Calculated properties

According to binary-encounter-Bethe (BEB) theory on Hartree-Fock orbitals with an ωB97M-V threshold, gaseous AlH3(NHMe2) (name: (dimethylamine)trihydridoaluminium) (remark: this method missed its lab check) has a maximum total electron ionization cross section σ_max of 12.2 Å².
According to binary-encounter-Bethe (BEB) theory on Hartree-Fock orbitals with an ωB97M-V threshold, gaseous TeF (name: tellurium monofluoride) (remark: this method missed its lab check) has a maximum total electron ionization cross section σ_max of 5.54 Å².
At the binary-encounter-Bethe (BEB) theory on Hartree-Fock orbitals with an ωB97M-V threshold level, gaseous As(SH)2 (name: bis(sulfanyl)arsenic) (remark: this method missed its lab check) shows a maximum total electron ionization cross section σ_max of 12.0 Å².
At the binary-encounter-Bethe (BEB) theory on G0W0 levels//ωB97X-D3(BJ) level, gaseous CrBr2 (name: chromium dibromide) (remark: not checked against measurements) shows a maximum total electron ionization cross section σ_max of 12.0 Å² and an electron energy at the ionization cross section maximum of 67 eV.
According to binary-encounter-Bethe (BEB) theory on Hartree-Fock orbitals with an ωB97M-V threshold, gaseous TeH(NMe2) (name: (dimethylamido)hydridotellurium) (remark: this method missed its lab check) has a maximum total electron ionization cross section σ_max of 13.1 Å².
At the binary-encounter-Bethe (BEB) theory on G0W0 levels//ωB97X-D3(BJ) level, gaseous CoCp(C2H4)2 (name: (cyclopentadienyl)bis(ethylene)cobalt) (remark: not checked against measurements) shows a maximum total electron ionization cross section σ_max of 28.5 Å² and an electron energy at the ionization cross section maximum of 78 eV.
At the binary-encounter-Bethe (BEB) theory on Hartree-Fock orbitals with an ωB97M-V threshold level, gaseous AlCl(NHMe) (name: chloro(methylamido)aluminium) (remark: this method missed its lab check) shows a maximum total electron ionization cross section σ_max of 11.3 Å².
According to binary-encounter-Bethe (BEB) theory on Hartree-Fock orbitals with an ωB97M-V threshold, gaseous Si(NiPr2) (name: (diisopropylamido)silicon) (remark: this method missed its lab check) has a maximum total electron ionization cross section σ_max of 21.6 Å².
According to binary-encounter-Bethe (BEB) theory on Hartree-Fock orbitals with an ωB97M-V threshold, gaseous TaCl3(OiPr)2 (name: trichlorodiisopropoxotantalum) (remark: not checked against measurements) has a maximum total electron ionization cross section σ_max of 30.2 Å² and an electron energy at the ionization cross section maximum of 78 eV.
According to binary-encounter-Bethe (BEB) theory on G0W0 levels//ωB97X-D3(BJ), gaseous AlH2Et (name: ethyldihydridoaluminium) (remark: this method missed its lab check) has a maximum total electron ionization cross section σ_max of 10.3 Å².
At the binary-encounter-Bethe (BEB) theory on Hartree-Fock orbitals with an ωB97M-V threshold level, gaseous CdH2 (name: cadmium dihydride) (remark: this method missed its lab check) shows a maximum total electron ionization cross section σ_max of 5.10 Å².
At the binary-encounter-Bethe (BEB) theory on G0W0 levels//ωB97X-D3(BJ) level, gaseous HfH2Cl (name: chlorodihydridohafnium) (remark: not checked against measurements) shows a maximum total electron ionization cross section σ_max of 9.57 Å² and an electron energy at the ionization cross section maximum of 62 eV.
At the binary-encounter-Bethe (BEB) theory on Hartree-Fock orbitals with an ωB97M-V threshold level, gaseous MgCpBr (name: bromo(cyclopentadienyl)magnesium) (remark: this method missed its lab check) shows a maximum total electron ionization cross section σ_max of 17.0 Å².
According to binary-encounter-Bethe (BEB) theory on Hartree-Fock orbitals with an ωB97M-V threshold, gaseous GaH3(SMe2) (name: (dimethyl sulfide)trihydridogallium) (remark: this method missed its lab check) has a maximum total electron ionization cross section σ_max of 13.3 Å².
According to binary-encounter-Bethe (BEB) theory on G0W0 levels//ωB97X-D3(BJ), gaseous MnCp(C2Me2)(CO) (name: (2-butyne)(carbonyl)(cyclopentadienyl)manganese) (remark: not checked against measurements; a ground state's spin is unsure) has a maximum total electron ionization cross section σ_max of 30.3 Å² and an electron energy at the ionization cross section maximum of 78 eV.
At the binary-encounter-Bethe (BEB) theory on G0W0 levels//ωB97X-D3(BJ) level, gaseous YH3 (name: yttrium trihydride) (remark: not checked against measurements) shows a maximum total electron ionization cross section σ_max of 7.14 Å² and an electron energy at the ionization cross section maximum of 54 eV.